Computed values

Task: estimate the r²SCAN result for SrRu₂P₂ (I4/mmm).
Answer: ρ 6.33 g/cm^3, energy relative to competing phases -217 meV/atom and electronic DOS g(EF) 0.31 per eV per atom